First-principles data

DFT-r2SCAN run on tetragonal Ba₅GeBr₄ [I4/m], (1 2 1) facet finished: γ_surf = 0.4 J/m²
DFT-r2SCAN run on orthorhombic ZnSnAsP [I2₁2₁2₁] finished: ε∞ (r2SCAN) = 11.81
r²SCAN+rVV10 run on Na4SnO3 [Cc] finished: incompressibility = 41 GPa
DFT-r2SCAN run on cubic Ti₃ON₃ [I4̄3m] finished: r2SCAN pairing gap variation over the Fermi surface, with spin-orbit correction if any = 20 %, London magnetic penetration depth of the defect-free crystal (r2SCAN plus any SOC correction) = 119 nm, ξ_clean (r²SCAN, incl. spin-orbit coupling correction, if any) = 63 nm, λ⟨ω²⟩ (r2SCAN, with any SOC correction) = 1044 meV², logarithmic average phonon frequency ω_log = 33.6 meV